Compound	Space group	Functional	Result
Y2Pt4AlSn3	P-4m2	r2SCAN	ħω_p 4.70 eV; v<sub>F</sub>,rms 5.93 ×10⁵ m/s; ρλ 13.9 ×10⁻¹⁶ Ω m²; minimum plasma energy ħω_p 3.75 eV; ħω_p (max) 5.11 eV; figure of merit ρλ along the optimal transport axis 11.7 ×10⁻¹⁶ Ω m²
tetragonal MgCo<sub>2</sub>Si	P4/mmm, No. 123	r2SCAN	ħω_p 4.04 eV; v<sub>F</sub>,rms 5.69 ×10⁵ m/s; ρλ 19.3 ×10⁻¹⁶ Ω m²; minimum plasma energy ħω_p 3.88 eV; ħω_p (max) 4.11 eV; figure of merit ρλ along the optimal transport axis 18.6 ×10⁻¹⁶ Ω m²
trigonal V<sub>4</sub>Pt<sub>2</sub>CN	P-3m1, No. 164	r2SCAN	ħω_p 4.50 eV; v<sub>F</sub>,rms 3.80 ×10⁵ m/s; ρλ 9.87 ×10⁻¹⁶ Ω m²; minimum plasma energy ħω_p 2.67 eV; ħω_p (max) 5.18 eV; figure of merit ρλ along the optimal transport axis 7.60 ×10⁻¹⁶ Ω m²
monoclinic Ba<sub>4</sub>TeI<sub>4</sub>	C2/m, No. 12	r2SCAN+rVV10	ħω_p 2.37 eV; v<sub>F</sub>,rms 4.60 ×10⁵ m/s; ρλ 42.8 ×10⁻¹⁶ Ω m²; minimum plasma energy ħω_p 1.54 eV; ħω_p (max) 2.90 eV; figure of merit ρλ along the optimal transport axis 28.9 ×10⁻¹⁶ Ω m²
tetragonal Ti<sub>2</sub>Ni<sub>9</sub>As	P4/mmm, No. 123	r2SCAN	ħω_p 1.95 eV; v<sub>F</sub>,rms 2.16 ×10⁵ m/s; ρλ 29.4 ×10⁻¹⁶ Ω m²; minimum plasma energy ħω_p 1.24 eV; ħω_p (max) 2.22 eV; figure of merit ρλ along the optimal transport axis 22.9 ×10⁻¹⁶ Ω m²
rhombohedral LaNb<sub>2</sub>Fe<sub>9</sub>	R-3m, No. 166	r2SCAN	ħω_p 2.56 eV; v<sub>F</sub>,rms 2.22 ×10⁵ m/s; ρλ 18.2 ×10⁻¹⁶ Ω m²; minimum plasma energy ħω_p 2.43 eV; ħω_p (max) 2.63 eV; figure of merit ρλ along the optimal transport axis 17.6 ×10⁻¹⁶ Ω m²
orthorhombic Ta<sub>2</sub>IrB<sub>2</sub>	Immm, No. 71	r2SCAN	ħω_p 4.51 eV; v<sub>F</sub>,rms 4.65 ×10⁵ m/s; ρλ 12.3 ×10⁻¹⁶ Ω m²; minimum plasma energy ħω_p 3.81 eV; ħω_p (max) 5.64 eV; figure of merit ρλ along the optimal transport axis 7.85 ×10⁻¹⁶ Ω m²
cubic CaLu<sub>2</sub>	Fd-3m, No. 227	r2SCAN	ħω_p 2.42 eV; v<sub>F</sub>,rms 2.47 ×10⁵ m/s; ρλ 22.4 ×10⁻¹⁶ Ω m²; spin polarization of the current -30 %
SrCu6Al6	Immm	r2SCAN	ħω_p 5.03 eV; v<sub>F</sub>,rms 7.16 ×10⁵ m/s; ρλ 14.6 ×10⁻¹⁶ Ω m²; minimum plasma energy ħω_p 4.55 eV; ħω_p (max) 5.80 eV; figure of merit ρλ along the optimal transport axis 11.3 ×10⁻¹⁶ Ω m²
tetragonal ScMg<sub>8</sub>	I4/mmm, No. 139	r2SCAN	ħω_p 4.73 eV; v<sub>F</sub>,rms 6.34 ×10⁵ m/s; ρλ 15.3 ×10⁻¹⁶ Ω m²; minimum plasma energy ħω_p 4.52 eV; ħω_p (max) 5.12 eV; figure of merit ρλ along the optimal transport axis 12.7 ×10⁻¹⁶ Ω m²
monoclinic Ca<sub>8</sub>CuIn<sub>2</sub>	C2/m, No. 12	r2SCAN	ħω_p 1.97 eV; v<sub>F</sub>,rms 2.60 ×10⁵ m/s; ρλ 35.8 ×10⁻¹⁶ Ω m²; minimum plasma energy ħω_p 1.71 eV; ħω_p (max) 2.17 eV; figure of merit ρλ along the optimal transport axis 29.6 ×10⁻¹⁶ Ω m²
tetragonal PdCu<sub>2</sub>Zn<sub>5</sub>	I4/mmm, No. 139	r2SCAN	ħω_p 8.04 eV; v<sub>F</sub>,rms 11.3 ×10⁵ m/s; ρλ 8.88 ×10⁻¹⁶ Ω m²; minimum plasma energy ħω_p 7.33 eV; ħω_p (max) 8.37 eV; figure of merit ρλ along the optimal transport axis 8.40 ×10⁻¹⁶ Ω m²
cubic SrCu<sub>5</sub>	F-43m, No. 216	r2SCAN	ħω_p 4.47 eV; v<sub>F</sub>,rms 4.82 ×10⁵ m/s; ρλ 14.3 ×10⁻¹⁶ Ω m²
tetragonal ScMg<sub>14</sub>Ag	P4/mmm, No. 123	r2SCAN	ħω_p 4.08 eV; v<sub>F</sub>,rms 6.36 ×10⁵ m/s; ρλ 19.8 ×10⁻¹⁶ Ω m²; minimum plasma energy ħω_p 4.00 eV; ħω_p (max) 4.23 eV; figure of merit ρλ along the optimal transport axis 18.5 ×10⁻¹⁶ Ω m²
tetragonal La<sub>2</sub>CuGa<sub>10</sub>	I4/mmm, No. 139	r2SCAN	ħω_p 4.54 eV; v<sub>F</sub>,rms 8.48 ×10⁵ m/s; ρλ 21.5 ×10⁻¹⁶ Ω m²; minimum plasma energy ħω_p 1.98 eV; ħω_p (max) 5.38 eV; figure of merit ρλ along the optimal transport axis 15.6 ×10⁻¹⁶ Ω m²
rhombohedral RuRh<sub>2</sub>PtGa<sub>4</sub>	R-3m, No. 166	r2SCAN	ħω_p 4.68 eV; v<sub>F</sub>,rms 5.37 ×10⁵ m/s; ρλ 15.9 ×10⁻¹⁶ Ω m²; minimum plasma energy ħω_p 4.00 eV; ħω_p (max) 4.99 eV; figure of merit ρλ along the optimal transport axis 14.5 ×10⁻¹⁶ Ω m²
trigonal Ta<sub>2</sub>WTe<sub>4</sub>Se<sub>2</sub>	P3m1, No. 156	r2SCAN+rVV10	ħω_p 1.81 eV; v<sub>F</sub>,rms 3.42 ×10⁵ m/s; ρλ 56.8 ×10⁻¹⁶ Ω m²; minimum plasma energy ħω_p 0.17 eV; ħω_p (max) 2.21 eV; figure of merit ρλ along the optimal transport axis 38.3 ×10⁻¹⁶ Ω m²
La2Au3Sn	Pmm2	r2SCAN	ħω_p 3.38 eV; v<sub>F</sub>,rms 4.40 ×10⁵ m/s; ρλ 21.2 ×10⁻¹⁶ Ω m²; minimum plasma energy ħω_p 2.54 eV; ħω_p (max) 4.16 eV; figure of merit ρλ along the optimal transport axis 14.8 ×10⁻¹⁶ Ω m²
orthorhombic La<sub>4</sub>RuGa<sub>3</sub>	Pmm2, No. 25	r2SCAN	ħω_p 2.45 eV; v<sub>F</sub>,rms 2.94 ×10⁵ m/s; ρλ 26.5 ×10⁻¹⁶ Ω m²; minimum plasma energy ħω_p 2.05 eV; ħω_p (max) 2.70 eV; figure of merit ρλ along the optimal transport axis 22.1 ×10⁻¹⁶ Ω m²
orthorhombic Sc<sub>5</sub>Rh<sub>3</sub>	Cmmm, No. 65	r2SCAN	ħω_p 3.06 eV; v<sub>F</sub>,rms 4.53 ×10⁵ m/s; ρλ 25.1 ×10⁻¹⁶ Ω m²; minimum plasma energy ħω_p 2.36 eV; ħω_p (max) 3.91 eV; figure of merit ρλ along the optimal transport axis 16.1 ×10⁻¹⁶ Ω m²
La3MgGa2	P4/mmm	r2SCAN	ħω_p 2.91 eV; v<sub>F</sub>,rms 3.98 ×10⁵ m/s; ρλ 25.4 ×10⁻¹⁶ Ω m²; minimum plasma energy ħω_p 2.82 eV; ħω_p (max) 3.07 eV; figure of merit ρλ along the optimal transport axis 20.5 ×10⁻¹⁶ Ω m²
orthorhombic Mg<sub>2</sub>HfIn<sub>3</sub>	Cmmm, No. 65	r2SCAN	ħω_p 4.34 eV; v<sub>F</sub>,rms 7.13 ×10⁵ m/s; ρλ 20.0 ×10⁻¹⁶ Ω m²; minimum plasma energy ħω_p 3.86 eV; ħω_p (max) 5.01 eV; figure of merit ρλ along the optimal transport axis 15.9 ×10⁻¹⁶ Ω m²
hexagonal Ti<sub>6</sub>VTe<sub>2</sub>	P-62m, No. 189	r2SCAN	ħω_p 1.64 eV; v<sub>F</sub>,rms 1.83 ×10⁵ m/s; ρλ 37.1 ×10⁻¹⁶ Ω m²; minimum plasma energy ħω_p 1.31 eV; ħω_p (max) 2.14 eV; figure of merit ρλ along the optimal transport axis 21.5 ×10⁻¹⁶ Ω m²
NdCo9Si2	I41/amd	r2SCAN	ħω_p 2.30 eV; v<sub>F</sub>,rms 1.85 ×10⁵ m/s; ρλ 22.3 ×10⁻¹⁶ Ω m²; minimum plasma energy ħω_p 2.24 eV; ħω_p (max) 2.33 eV; figure of merit ρλ along the optimal transport axis 21.8 ×10⁻¹⁶ Ω m²